We ran r2SCAN on Zr3IrAu2Al3 [P-62m] and found that its dNN(Ir–Al) is 2.62 Å, its dNN(Au–Al) is 2.63 Å and its dNN(Zr–Ir) is 2.75 Å.
When magnesium titanium trioxide perovskite [Pnma, No. 62] is calculated with r2SCAN, the dNN(Ti–O) is 1.94 Å and the dNN(Mg–O) is 2.04 Å.
When ZnGeSe2 [R3m] is calculated with r2SCAN+rVV10, the dNN(Zn–Se) is 2.43 Å and the dNN(Ge–Se) is 2.63 Å.
When Ce8CoGa3 [P6_3mc, No. 186] is calculated with r2SCAN, the dNN(Ce–Co) is 2.11 Å, the dNN(Ce–Ga) is 3.02 Å and the nearest-neighbour Ce–Ce distance is 3.03 Å.
We ran r2SCAN on Co2NiRh [Pmma, No. 51] and found that its nearest-neighbour Co–Co distance is 2.46 Å, its dNN(Co–Rh) is 2.52 Å and its dNN(Co–Ni) is 2.54 Å.
We ran r2SCAN on LaMg2Ge2 [P4/mmm] and found that its nearest-neighbour Ge–Ge distance is 2.43 Å, its dNN(Mg–Ge) is 2.79 Å and its dNN(La–Ge) is 3.31 Å.
When CrV3O8 [Cm, No. 8] is calculated with r2SCAN+U, the dNN(V–O) is 1.64 Å and the dNN(Cr–O) is 1.93 Å.
When C9H7NS [P212121] is calculated with r2SCAN+rVV10, the dNN(C–H) is 1.08 Å, the dNN(C–N) is 1.33 Å, the nearest-neighbour C–C distance is 1.37 Å and the dNN(C–S) is 1.71 Å.
We ran r2SCAN on NiPd2Pt [C2/m] and found that its dNN(Ni–Pd) is 2.63 Å and its dNN(Pd–Pt) is 2.70 Å.
When TiMoPd6 [Pmm2] is calculated with r2SCAN, the dNN(Mo–Pd) is 2.70 Å, the nearest-neighbour Pd–Pd distance is 2.70 Å and the dNN(Ti–Pd) is 2.72 Å.
We ran r2SCAN on CaAu3Zn2 [Cmcm, No. 63] and found that its dNN(Au–Zn) is 2.55 Å and its dNN(Ca–Au) is 3.17 Å.
We ran r2SCAN on MgInSi [P2_1/m, No. 11] and found that its nearest-neighbour Si–Si distance is 2.38 Å, its dNN(In–Si) is 2.70 Å and its dNN(Mg–Si) is 2.74 Å.
When SrAlIO6 [P-31c, No. 163] is calculated with r2SCAN, the dNN(I–O) is 1.88 Å, the dNN(Al–O) is 1.91 Å and the dNN(Sr–O) is 2.53 Å.
When ScHfAl [P63/mmc] is calculated with r2SCAN, the dNN(Sc–Al) is 2.79 Å and the nearest-neighbour Hf–Hf distance is 3.01 Å.
When lanthanum yttrium sulfide (LaYS3) [P2_1/m, No. 11] is calculated with r2SCAN+rVV10, the dNN(Y–S) is 2.62 Å and the dNN(La–S) is 2.85 Å.
We ran r2SCAN on Ta7(P2O7)8 [P-1, No. 2] and found that its dNN(P–O) is 1.44 Å and its dNN(Ta–O) is 1.93 Å.